According to r2SCAN+rVV10//rev-vdW-DF2, the reaction Al(EtCp)Cl2* → Al(EtCp)Cl* + Cl* on Al/Co-terminated CoAl(110) (remark: the same calculation in rev-vdW-DF2 missed its lab check; the slab's lower magnetic state isn't used) has an activation barrier relative to the adsorbed reactant of 0.09 eV and a transition-state energy relative to the gas-phase reactant of -3.58 eV. According to optB88-vdW//rev-vdW-DF2, the reaction CH3C* → CH3* + C* on Si-terminated TiSi(210) (axes b < c < a) (remark: the same calculation in rev-vdW-DF2 missed its lab check) has an activation barrier relative to the adsorbed reactant of 2.02 eV. According to optB88-vdW//rev-vdW-DF2, the surface step RuCl4(ads) → RuCl3(ads) + Cl(ads) on CsCl-structured RuSi(110) with mixed Ru/Si termination (remark: the same calculation in rev-vdW-DF2 missed its lab check; further bonds break past the saddle) has an activation barrier relative to the adsorbed reactant of 0.39 eV and a transition-state energy relative to the gas-phase reactant of -3.88 eV. At the optB88-vdW//rev-vdW-DF2 level, the elementary step CH3NH* → CH3* + NH* on the Mo/N termination of β-Mo2N(001) (remark: the same calculation in rev-vdW-DF2 missed its lab check) shows an activation barrier relative to the adsorbed reactant of 1.56 eV.